Computed values

Calculations on the reaction Hf(SCH3)3* + F* → Hf vacancy + HfF(SCH3)3(g) at a top Hf atom (originally bonded to 6 F; already out on the surface, 6.3 Å from its lattice site) on fluorinated monoclinic HfO2(-111) surface at a F coverage of 18.3 nm⁻² (1.31 nm² cell of a rebuilt version of the surface) with rev-vdW-DF2//r2SCAN+rVV10 (remark: not checked against measurements; includes a rearrangement of the surface; the surface has many rebuilt forms, and lower ones may exist; the surface is metastable, as it has a lower form) yield an E_des of the etch product of 2.97 eV.